First-principles data

Compound  Symmetry  Case  Functional  Result
In2TeS  Pmn21  neutral In-on-Te antisite, 32-atom cell  HSE06  computed widest gap near the Fermi level 0.342 eV; computed gap between filled and empty levels 0.000 eV
Ca$_{2}$MgAsSb  Cmc2$_{1}$  (100)-oriented surface, 4.4 Å film  PBEsol  electron affinity 3.0 eV